DFT results

* Sc2CoGe2 (space group C2/m): r²SCAN (remark: metallic, and in good metals electrons carry most of the heat) bulk over shear modulus 1.62, longitudinal sound speed 5.93 km/s, transverse sound speed 3.45 km/s, mean sound speed 3.83 km/s, Debye temperature 444 K, minimum lattice thermal conductivity 1.1 W/(m K)
* Y3Te2S (space group C2/m): r2SCAN+rVV10 unscreened plasma energy of free electrons 2.74 eV, least unscreened plasma energy over polarisations 1.58 eV, lowest plasmon 16.44 eV, plasmonic quality −ε1/ε2 at 633 nm 0.38, sunlight absorbed by an opaque piece 51 %, daylight through a 10 nm film 55 %
* Sc6TeSe2S3 (space group C2/m): r²SCAN absorption of a small sphere in water (400 to 700 nm) 30 μm²/μm³, absorption of a small sphere in water (700 to 1350 nm) 9.1 μm²/μm³
* PaIBr2 (space group Imm2): r2SCAN+rVV10 mean electron effective mass 1.70 m_e
* SrPt2GeSi (space group P4/nmm): r²SCAN electrons per atom (filled shells, Pt 5d) 9.0, band centre from the Fermi level (filled shells, Pt 5d) -3.94 eV, electrons per atom (filled shells, Ge 4s) 1.6, band centre from the Fermi level (filled shells, Ge 4s) -9.07 eV, electrons per atom (filled shells, Ge 4p) 3.0, band centre from the Fermi level (filled shells, Ge 4p) -3.73 eV
* Pr3Au3Sb4 (space group I-43d): r2SCAN+rVV10 volume 25.6 Å³/atom
* C9H8BrIOSe (space group P2_1): r2SCAN+rVV10 electrons per atom (filled shells, Se 4p) 3.8, band centre from the valence band top (filled shells, Se 4p) -3.03 eV, electrons per atom (filled shells, I 5p) 4.9, band centre from the valence band top (filled shells, I 5p) -2.58 eV, electrons per atom (filled shells, Br 4p) 5.0, band centre from the valence band top (filled shells, Br 4p) -3.26 eV
* bismuth diselenide (space group C2/m): r2SCAN+rVV10 elastic constant (C11) 51.0 GPa, elastic constant (C12) 4.9 GPa, elastic constant (C13) 15.6 GPa, elastic constant (C22) 69.3 GPa, elastic constant (C23) 21.1 GPa, elastic constant (C33) 59.7 GPa